Simulation summary

When the (010) surface of LiCoF4 (P21/c) (7.2 Å film) is calculated with GGA-PBE (remark: not the ground state; doubtful: the gap is so narrow that the bands may be crossed or inverted), the theoretical band gap is 0.13 eV.
We ran GGA-PBE on InGaAl2O6 (R3) (remark: doubtful: it includes the strain energy of another functional's geometry) and found that its ΔE_f is -2.26 eV atom⁻¹.
When Ga2AlAs3 (Cm) (under -1.6% of biaxial strain in the (10-10) plane ({211} on the underlying cubic axes)) is calculated with HSE06@PBE, the theoretical largest gap near E_F is 1.310 eV and the theoretical HOMO-LUMO gap is 1.310 eV.
In experiments on In2O3 (Ia-3), the ionisation energy is 8.15 eV. When a (0001)-oriented corundum-type In2O3 surface (R-3c) (7.4 Å film) is calculated with HSE06@PBE, the ionization energy is 7.79 eV.
We ran GGA-PBE on the (10-10) surface of In3Al3SbP2As3 (P31m) (18.6 Å film) and found that its conduction band minimum below the vacuum level is 3.73 eV.
When a (101)-oriented Bi2O2Se surface (I4/mmm) (7.4 Å film) is calculated with LDA, the conduction band minimum below the vacuum level is 3.36 eV.
When a sheet of SnGeS4 (P2/m) (3 layers) is calculated with LDA, the theoretical direct band gap is 0.999 eV.
When AuIn (Pm) is calculated with r²SCAN, the electronic density of states near the Fermi level (within about 0.4 eV) is 0.311 states/eV per atom.